DFT results

* rhombohedral SnTa3P6O24 (space group R3): HSE06 calculated energy band gap 0.85 eV
* monoclinic PdCu2TlBr8 (space group P2/m): HSE06 calculated energy band gap 0.00 eV
* BaCdSbF (space group P4/nmm): HSE06 calculated energy band gap 0.87 eV
* orthorhombic GaCa3P (space group Pnma): r2SCAN+rVV10 calculated energy band gap 0.00 eV
* monoclinic Ga10Ba3GeO20 (space group C2/m): HSE06 calculated energy band gap 4.71 eV
* KBiHgF6 (space group P-31c): HSE06 calculated energy band gap 4.99 eV
* triclinic SnIn2S5 (space group P1): HSE06 calculated energy band gap 2.41 eV
* orthorhombic ZrAg2K2S4 (space group C222): r2SCAN+rVV10 calculated energy band gap 2.27 eV